According to DFT-r2SCAN, the P_{C} defect (site 4 of 4) in C4 Nb1 Ta1 Ti2 (Pmm2) (on 1 of 16 sublattice sites) has a DOS within ~0.4 eV of E_F of 0.302 states/eV per atom.
According to mBEEF, Au1 Ni4 Yb1 (F-43m) (remark: 4f moments left out) has a DOS within ~0.4 eV of E_F of 0.841 states/eV per atom, a spin polarization near the Fermi level of -53.40 % and a largest local magnetic moment (spin contribution) of 0.572 Bohr magnetons.
At the DFT-PBEsol level, Ni1 Te5 (P2/m) shows a DOS within ~0.4 eV of E_F of 0.479 states/eV per atom.
At the r²SCAN+D3(BJ) level, a nanosheet of Cl2 Pt1 S2 (C2/m) (4 ML) shows an E_vac − E_CBM of 6.19 eV.
According to PBEsol+SOC, a thin (001)-oriented layer of Ce1 Cl1 Te1 (~8 Å thick) has a vacuum work function of 4.68 eV.
According to rVV10, the As_{Te} defect (site 1 of 2) in Te2 Ti1 (P63mc) (on 1 of 16 sublattice sites) has a substitution energy E_sub of 0.65 eV.
At the r²SCAN+D3(BJ)-ATM level, the P_{O} defect (next to 1 Mg and 3 Nb) in Mg3 Nb6 O11 (P-3m1) (on 1 of 22 sublattice sites) shows a theoretical energy of the lowest unoccupied state relative to the highest occupied state of 0.000 eV.
At the HSEsol level, the neutral V_{C} defect (site 3 of 5) in C5 Nb1 Si3 W1 (P3m1) (40 atoms per supercell) shows a DOS within ~0.4 eV of E_F of 0.260 states/eV per atom.
At the DFT-r2SCAN level, the N_{C} defect (4-fold site) in C2 Ge6 Si7 Sn1 (Cm) (on 1 of 6 sublattice sites) (remark: doubtful) shows a substitution energy E_sub of -0.38 eV.
According to DFT-PBEsol, a neutral Sc-on-Ag antisite (next to 5 Ag, 3 Sc and 2 Y) in YScAg4 (Cmmm) (36-atom cell) has a DOS within ~0.4 eV of E_F of 0.548 states/eV per atom.
According to DFT-r2SCAN, Au1 Cu5 (P-62m) has a DOS within ~0.4 eV of E_F of 0.299 states/eV per atom.
According to DFT-HSE06, the Ag2 Ge1 S3 (100) surface (Imm2) (film thickness 5.7 Å) has an ionization potential of 6.03 eV.
According to PET-MAD-S 1.6 (machine-learned potential), Ag5 Se1 Te2 (C2/c) (remark: without LO-TO splitting) has a highest-frequency Γ mode without LO–TO splitting of 213 cm-1.
According to DFT-PBEsol, the Ge_{Pt} defect (next to 10 Pt and 2 V) in Pt8 V1 (I4/mmm) (on 1 of 24 sublattice sites) has a substitution energy E_sub of -0.40 eV.
At the HISS level, the neutral Cu_{Zn} defect (10-fold site) in Cu4 Sn1 Zn8 (C2/m) (26 atoms per supercell) shows a DOS within ~0.4 eV of E_F of 0.240 states/eV per atom.
At the DFT-PBEsol level, the Fe4 Ni1 Pd2 Pt2 (100) surface (C2/m) (film thickness 16.1 Å) shows a DOS within ~0.2 eV of E_F of 0.861 states/eV per atom, a spin polarization near the Fermi level of -53.88 % and a largest local magnetic moment (spin contribution) of 3.061 Bohr magnetons.